DFT results

| Crystal | Symmetry | Method | Spin polarisation of the current, negative for the minority spin [%] |
|---|---|---|---|
| NbNi4 | I4/m | PBE | 0.0 |